{"compound": "ZnP2", "space_group": "#98", "method": "DFT (PBEsol)", "elastic constant C13 [GPa]": 43.51, "elastic constant C33 [GPa]": 145.6, "elastic constant C44 [GPa]": 57.55, "Poisson's ratio (Hill average)": 0.243}
{"compound": "ScCdInO4", "space_group": "R3m", "method": "DFT (PBEsol)", "elastic constant C13 [GPa]": 97.05, "elastic constant C33 [GPa]": 237.0, "elastic constant C44 [GPa]": 25.16, "Poisson's ratio (Hill average)": 0.388, "longitudinal speed of sound in a polycrystal [km/s]": 5.766, "transverse speed of sound in a polycrystal [km/s]": 2.465}
{"compound": "B5N2P2As", "space_group": "#119", "method": "BEEF-vdW", "elastic constant C13 [GPa]": 92.23, "elastic constant C33 [GPa]": 419.4, "elastic constant C44 [GPa]": 178.9, "Poisson's ratio (Hill average)": 0.153, "Vickers hardness (empirical estimate) [GPa]": 26.00, "longitudinal speed of sound in a polycrystal [km/s]": 10.63}
{"compound": "Lu3Y2GaN6", "space_group": "#187", "method": "DFT (PBEsol)", "elastic constant C13 [GPa]": 81.94, "elastic constant C33 [GPa]": 304.4, "elastic constant C44 [GPa]": 103.0, "Poisson's ratio (Hill average)": 0.337}
{"compound": "ordered LaIn0.5Al0.5", "space_group": "#123", "method": "DFT (PBEsol)", "elastic constant C13 [GPa]": 48.25, "elastic constant C33 [GPa]": 66.88, "elastic constant C44 [GPa]": 45.37, "Poisson's ratio (Hill average)": 0.296, "longitudinal speed of sound in a polycrystal [km/s]": 3.771, "transverse speed of sound in a polycrystal [km/s]": 2.029}
{"compound": "Zr2Sn", "space_group": "I4/mmm", "method": "DFT (r2SCAN)", "elastic constant C13 [GPa]": 74.47, "elastic constant C33 [GPa]": 167.0, "elastic constant C44 [GPa]": 78.95, "Poisson's ratio (Hill average)": 0.292}
{"compound": "Ra2LaSbO6", "space_group": "#148", "method": "DFT (r2SCAN)", "remark": "doubtful", "elastic constant C13 [GPa]": 93.95, "elastic constant C33 [GPa]": 197.2, "elastic constant C44 [GPa]": 73.94, "Poisson's ratio (Hill average)": 0.289, "longitudinal speed of sound in a polycrystal [km/s]": 5.139, "transverse speed of sound in a polycrystal [km/s]": 2.801}
{"compound": "BaPdAgGa", "space_group": "#160", "method": "DFT (PBEsol)", "elastic constant C13 [GPa]": 31.19, "elastic constant C33 [GPa]": 71.28, "elastic constant C44 [GPa]": 13.12, "Drude plasma energy (mean over directions) [eV]": 5.033, "Drude plasma energy (in the basal plane) [eV]": 5.919, "Drude plasma energy (along c) [eV]": 2.434}
{"compound": "HfTiAg2", "space_group": "P4mm", "method": "DFT (PBEsol)", "elastic constant C13 [GPa]": 112.9, "elastic constant C33 [GPa]": 166.8, "elastic constant C44 [GPa]": 87.79, "Poisson's ratio (Hill average)": 0.311, "longitudinal speed of sound in a polycrystal [km/s]": 4.475, "transverse speed of sound in a polycrystal [km/s]": 2.345}
{"compound": "LaYCdZn", "space_group": "#99", "method": "hybrid DFT (HSE06)", "elastic constant C13 [GPa]": 42.42, "elastic constant C33 [GPa]": 72.78, "elastic constant C44 [GPa]": 36.86, "Poisson's ratio (Hill average)": 0.287, "longitudinal speed of sound in a polycrystal [km/s]": 3.665, "transverse speed of sound in a polycrystal [km/s]": 2.004}
{"compound": "Ti2GeO", "space_group": "#160", "method": "DFT (PBEsol)", "elastic constant C13 [GPa]": 115.5, "elastic constant C33 [GPa]": 336.5, "elastic constant C44 [GPa]": 8.51, "Poisson's ratio (Hill average)": 0.397}
{"compound": "IrCu3", "space_group": "#139", "method": "DFT (PBEsol)", "elastic constant C13 [GPa]": 195.1, "elastic constant C33 [GPa]": 257.1, "elastic constant C44 [GPa]": 104.0, "Drude plasma energy (mean over directions) [eV]": 3.458, "Drude plasma energy (in the basal plane) [eV]": 3.830, "Drude plasma energy (along c) [eV]": 2.554}
{"compound": "Zn2SiO4", "space_group": "#121", "method": "DFT (PBEsol)", "elastic constant C13 [GPa]": 97.45, "elastic constant C33 [GPa]": 129.2, "elastic constant C44 [GPa]": 53.83, "Poisson's ratio (Hill average)": 0.354, "longitudinal speed of sound in a polycrystal [km/s]": 5.993, "transverse speed of sound in a polycrystal [km/s]": 2.849}
{"compound": "GdSnO", "space_group": "#129", "method": "hybrid DFT (HSE06)", "elastic constant C13 [GPa]": 50.98, "elastic constant C33 [GPa]": 118.9, "elastic constant C44 [GPa]": 21.13, "largest spin moment on one atom [μB]": 6.937, "Poisson's ratio (Hill average)": 0.287, "longitudinal speed of sound in a polycrystal [km/s]": 3.953}
{"compound": "NbCu3", "space_group": "P4/mmm", "method": "DFT (PBEsol)", "elastic constant C13 [GPa]": 144.3, "elastic constant C33 [GPa]": 211.9, "elastic constant C44 [GPa]": 106.0, "Poisson's ratio (Hill average)": 0.340, "longitudinal speed of sound in a polycrystal [km/s]": 5.249, "transverse speed of sound in a polycrystal [km/s]": 2.584}
{"compound": "SrIn3", "space_group": "#166", "method": "DFT (PBEsol)", "elastic constant C13 [GPa]": 26.51, "elastic constant C33 [GPa]": 33.10, "elastic constant C44 [GPa]": 20.75, "Drude plasma energy (mean over directions) [eV]": 4.627, "Drude plasma energy (in the basal plane) [eV]": 4.723, "Drude plasma energy (along c) [eV]": 4.428}
{"compound": "Mg5HgSe4Te2", "space_group": "#156", "method": "DFT (PBEsol)", "elastic constant C13 [GPa]": 31.80, "elastic constant C33 [GPa]": 64.45, "elastic constant C44 [GPa]": 11.57, "Poisson's ratio (Hill average)": 0.364, "longitudinal speed of sound in a polycrystal [km/s]": 3.757, "transverse speed of sound in a polycrystal [km/s]": 1.739}
{"compound": "ordered Cd0.875Hg0.125Te", "space_group": "#156", "method": "DFT (PBEsol)", "elastic constant C13 [GPa]": 27.61, "elastic constant C33 [GPa]": 70.49, "elastic constant C44 [GPa]": 11.43, "Poisson's ratio (Hill average)": 0.350, "longitudinal speed of sound in a polycrystal [km/s]": 3.124, "transverse speed of sound in a polycrystal [km/s]": 1.499}
{"compound": "TiZrPtS6", "space_group": "P3m1", "method": "HSE06+D3(BJ)", "elastic constant C13 [GPa]": 18.05, "elastic constant C33 [GPa]": 54.69, "elastic constant C44 [GPa]": 23.68, "Poisson's ratio (Hill average)": 0.206}
{"compound": "Cd6ZnTe7", "space_group": "#160", "method": "DFT (PBEsol)", "elastic constant C13 [GPa]": 28.64, "elastic constant C33 [GPa]": 71.72, "elastic constant C44 [GPa]": 13.03, "Poisson's ratio (Hill average)": 0.342, "longitudinal speed of sound in a polycrystal [km/s]": 3.264, "transverse speed of sound in a polycrystal [km/s]": 1.600}
{"compound": "NaBeP", "space_group": "#129", "method": "DFT (LDA)", "elastic constant C13 [GPa]": 28.58, "elastic constant C33 [GPa]": 86.83, "elastic constant C44 [GPa]": 38.72, "Poisson's ratio (Hill average)": 0.219, "longitudinal speed of sound in a polycrystal [km/s]": 6.989, "transverse speed of sound in a polycrystal [km/s]": 4.194}
{"compound": "RbLaIn2Cl6", "space_group": "#146", "method": "hybrid DFT (HSE06)", "elastic constant C13 [GPa]": 7.10, "elastic constant C33 [GPa]": 10.20, "elastic constant C44 [GPa]": 4.27, "Poisson's ratio (Hill average)": 0.371, "longitudinal speed of sound in a polycrystal [km/s]": 2.192, "transverse speed of sound in a polycrystal [km/s]": 0.993}
{"compound": "PtPd2Cu", "space_group": "#123", "method": "HSEsol", "elastic constant C13 [GPa]": 198.8, "elastic constant C33 [GPa]": 264.5, "elastic constant C44 [GPa]": 93.00, "Poisson's ratio (Hill average)": 0.371, "longitudinal speed of sound in a polycrystal [km/s]": 4.546, "transverse speed of sound in a polycrystal [km/s]": 2.061}
{"compound": "CaAg2Se2", "space_group": "#164", "method": "DFT (r2SCAN)", "elastic constant C13 [GPa]": 39.67, "elastic constant C33 [GPa]": 88.21, "elastic constant C44 [GPa]": 26.18, "Poisson's ratio (Hill average)": 0.314, "longitudinal speed of sound in a polycrystal [km/s]": 3.890, "transverse speed of sound in a polycrystal [km/s]": 2.026}
{"compound": "HfZr2S3Se3", "space_group": "P3m1", "method": "rVV10", "elastic constant C13 [GPa]": 11.49, "elastic constant C33 [GPa]": 43.00, "elastic constant C44 [GPa]": 10.38, "Poisson's ratio (Hill average)": 0.241}
{"compound": "KInSe2", "space_group": "#164", "method": "DFT (PBEsol)", "elastic constant C13 [GPa]": 18.59, "elastic constant C33 [GPa]": 74.22, "elastic constant C44 [GPa]": 20.25, "Poisson's ratio (Hill average)": 0.270, "longitudinal speed of sound in a polycrystal [km/s]": 3.741, "transverse speed of sound in a polycrystal [km/s]": 2.099}
{"compound": "BaMgOS", "space_group": "#186", "method": "PBEsol+U", "elastic constant C13 [GPa]": 42.19, "elastic constant C33 [GPa]": 77.01, "elastic constant C44 [GPa]": 29.24, "Poisson's ratio (Hill average)": 0.314, "longitudinal speed of sound in a polycrystal [km/s]": 4.795, "transverse speed of sound in a polycrystal [km/s]": 2.499}
{"compound": "AgGaI4", "space_group": "#82", "method": "DFT (PBEsol)", "elastic constant C13 [GPa]": 7.87, "elastic constant C33 [GPa]": 15.91, "elastic constant C44 [GPa]": 7.92, "Poisson's ratio (Hill average)": 0.246, "longitudinal speed of sound in a polycrystal [km/s]": 1.756, "transverse speed of sound in a polycrystal [km/s]": 1.020}
{"compound": "Ga4AlP2As3", "space_group": "R3m", "method": "DFT (PBEsol)", "elastic constant C13 [GPa]": 36.62, "elastic constant C33 [GPa]": 154.0, "elastic constant C44 [GPa]": 40.25, "Poisson's ratio (Hill average)": 0.249, "Vickers hardness (empirical estimate) [GPa]": 6.907, "longitudinal speed of sound in a polycrystal [km/s]": 5.489}
{"compound": "Mg2LaCdP3", "space_group": "#194", "method": "hybrid DFT (HSE06)", "elastic constant C13 [GPa]": 30.99, "elastic constant C33 [GPa]": 109.3, "elastic constant C44 [GPa]": 29.72, "Poisson's ratio (Hill average)": 0.262, "longitudinal speed of sound in a polycrystal [km/s]": 5.442, "transverse speed of sound in a polycrystal [km/s]": 3.091}
{"compound": "LaZr3", "space_group": "P-6m2", "method": "DFT (PBEsol)", "elastic constant C13 [GPa]": 45.34, "elastic constant C33 [GPa]": 125.5, "elastic constant C44 [GPa]": 13.01, "Drude plasma energy (mean over directions) [eV]": 3.833, "Drude plasma energy (in the basal plane) [eV]": 3.869, "Drude plasma energy (along c) [eV]": 3.759}
{"compound": "KMg4Sb3", "space_group": "#166", "method": "DFT (PBEsol)", "elastic constant C13 [GPa]": 12.88, "elastic constant C33 [GPa]": 41.97, "elastic constant C44 [GPa]": 17.85, "Poisson's ratio (Hill average)": 0.235, "longitudinal speed of sound in a polycrystal [km/s]": 3.971, "transverse speed of sound in a polycrystal [km/s]": 2.336}